[PBE] Fe3Ni5 in Pm, #6: average DOS within approximately ±0.2 eV of the Fermi level = 0.909 states/eV per atom, spin polarization around the Fermi energy = -62.42 %, maximum site-projected spin moment = 2.766 μ_B
[PBEsol] B4W in Immm, #71, -0.75% isotropic strain within the (001) plane: average DOS within approximately ±0.2 eV of the Fermi level = 0.084 states/eV per atom, total energy per atom referenced to zero strain = 2.087 meV per atom, ⟨σ_∥⟩ (tension positive) = -5.329 GPa